1. monoclinic HfO2 (P21/c), Ni on Hf's site, charge 0, spin 1, about C1 symmetry, nucleus: O with 1 Ni at 2.18 Å and 2 Hf at 2.21 to 2.25 Å, 2.18 Å from the atom with the most spin: HSE (remark: the ground state is unsure) p-orbital spin population in the atom's PAW sphere 0.746 electrons
2. sublimation Cu2(C10H21N2)2(s) → Cu2(C10H21N2)2(g) (C10H21N2 has SMILES CCC(C)N=C(C)[N-]C(C)CC), molecular crystal, space group C2/c, 2 formula units per primitive cell, an ordered model of a disordered crystal: r2SCAN+rVV10//rev-vdW-DF2 (remark: the same calculation in rev-vdW-DF2 missed its lab check on differences between like compounds; the crystal's structure is less sure, from a coarse mesh) static sublimation energy without vibrational contributions 142.8 kJ/mol, molar enthalpy of sublimation at T = 298 K 142.2 kJ/mol
3. 4H-SiC/SiO₂ heterostructure formed on the polar faces, O atom (bonded to 2 Si at 1.62 Å with an angle of 166°; 2.3 Å from the defect's centre; 1.8 Å into the amorphous SiO2 from the interface at the C face (000-1) of 4H-SiC) at interstitial H (charge 0; spin moment 1 μB; 0.3 Å into the amorphous SiO2 from the interface at the C face (000-1) of 4H-SiC) in a stack: PBEsol ΔSCF on HSE06 geometries (remark: atoms' shifts narrowly missed their lab check; one small model of the interface) O 1s initial-state shift referenced to the same atom without the defect 0.07 eV, final-state contribution to the O 1s core-level shift relative to the same atom without the defect -0.03 eV
4. wz-GaN with a cation-site La concentration of 33.3%, (0001) film at +3% biaxial strain, one quasi-random Ga32La16N48 cell, single domain: LDA (remark: not checked against measurements) elastic stiffness constant C11 157 GPa, elastic stiffness constant C12 88 GPa, elastic stiffness constant C13 97 GPa, elastic stiffness constant C33 205 GPa, elastic stiffness constant C44 46 GPa
5. anion fragmentation (C₃F₆⁻ → C₂F₃ + CF₃⁻, gas phase), parent molecule: hexafluoropropene: ωB97M-V//ωB97X-D3(BJ) (remark: not checked against measurements) dissociation energy D_0 3.23 eV
6. a shorted capacitor of wurtzite AlN (0001) between Hf-ended HfN(111) electrodes, 8 cation planes thick, rock-salt HfN strained to fit the film, abrupt single-domain model: r2SCAN+rVV10 (remark: not checked against measurements) minimum principal strain of the electrode matched to the film (tensile positive) -2.8 %, electrode ε_1 (higher principal value, matched to film, tensile +) -2.8 %
7. a-InGaZnO₄ (cooling rate 3 K/ps), O atom (bonded to 1 In and 3 Zn; 3.50 Å from the defect) at interstitial H (charge +1; as a hydroxyl; nearest metals Zn at 2.4 Å, Zn at 2.4 Å, In at 2.5 Å, Ga at 2.6 Å and Ga at 2.9 Å): r²SCAN (remark: not checked against measurements; a learned potential made the glass; includes a lasting rearrangement of the glass; without the cell's charged background, about 0.2 eV higher per unit of positive charge; with the core hole its sign may differ) ΔE_B(O 1s, initial state) with respect to the pristine-film O average -0.07 eV, initial-state contribution to the O 1s binding energy shift, referenced to the same atom with no defect present 0.17 eV
8. surface reaction CH₂CH_ads → CH₂C_ads + H_ads on single-crystal W(110): r2SCAN+rVV10//rev-vdW-DF2 (remark: the same calculation in rev-vdW-DF2 missed its lab check) energy barrier for the surface reaction from the adsorbed initial state 0.78 eV
9. tetragonal BaAu₂Sn₂ (No. 129), r2SCAN structure: LAK ballistic conductance per unit area across the (001) plane 0.284 ×10¹⁵ S/m², ballistic conductance per unit area across the (100) plane 0.542 ×10¹⁵ S/m², ballistic conductance per unit area across the (110) plane 0.525 ×10¹⁵ S/m², ballistic conductance per unit area across the (101) plane 0.522 ×10¹⁵ S/m², ballistic conductance per unit area across the (111) plane 0.513 ×10¹⁵ S/m²
10. wz-AlN with a cation-site Dy concentration of 16.7%, stress-free, one quasi-random Al40Dy8N48 cell, uniform polarization reversal through the layered hexagonal structure: r2SCAN+rVV10 (remark: this method missed its lab check; real films switch at far lower fields) intrinsic coercive field for forward switching, from the steepest slope of the energy path 28.5 MV/cm, intrinsic switching field from the maximum slope of the energy path, backward 28.1 MV/cm
11. gaseous Rh(SiH3)(CO)2⁺, doublet, cation of: dicarbonyl(silyl)rhodium: ωB97X-D3(BJ) Rh partial atomic charge (Hirshfeld) 0.45 e, q_Hirshfeld(SiH3) 0.20 e, Hirshfeld partial charge on each coordinated CO 0.18 e, unpaired spin population on rhodium from Hirshfeld analysis 0.96, silyl Hirshfeld spin population 0.01, Hirshfeld spin density on each carbonyl ligand 0.01
12. orthorhombic ordered Hf₀.₅Zr₀.₅O₂ (No. 65), Ta interstitial, with the pure elements as reservoirs: r2SCAN with HSE06 band edges (remark: a lower state may be missing; an unsure finite-size correction; not checked against measurements) formation energy (E_F = E_g/2) -0.81 eV, lowest-formation-energy charge state at midgap 5 e